First-principles data

monoclinic Li3SbNi2O6 (space group #12) (C2/m-ordered, unlike-pair fraction 56%) was studied in LDA+U (remark: doubtful: it includes the strain energy of another functional's geometry), where its energy per atom referenced to the C2/m-ordered phase with 67% unlike pairs equals 42.70 meV/atom.
Within PBE, rhombohedral lithium metathioborate (space group #160) (pressure: 2 GPa) is found to have an average volume per atom of 14.9 A^3/atom.
MgGeTi2O6 (space group R3) (+1.5% biaxial strain in the (11-20) plane) was studied in PBEsol, where its average volume per atom equals 11.0 A^3/atom.
A sheet of SnSe2 (-1.2% biaxial strain in its plane) was studied in revPBE, where its minimum optical phonon frequency ω_min at the Γ point (imaginary modes negative) equals 104.7 cm^-1.